Simulation summary

LiCuAl2S4 (space group Cmc21) by r2SCAN => formation energy -1.21 eV per atom
SnGe2 (space group Imm2) by r2SCAN => shear modulus 41 GPa, Young's modulus 99 GPa
Zr3ON3 (space group I-43m) by r2SCAN => bulk modulus 146 GPa
Y3GeTe2 (space group Immm) by r2SCAN+rVV10 => density 5.88 g/cm³, energy above competing phases 15 meV/atom, cohesive energy 5.19 eV/atom, states at Fermi level 0.32 per eV per atom